DFT results

1. Ba4CrO5 [Cmcm]: r2SCAN meta-GGA density 5.79 g/cm³, energy above competing phases 20 meV/atom, cohesive energy 5.20 eV/atom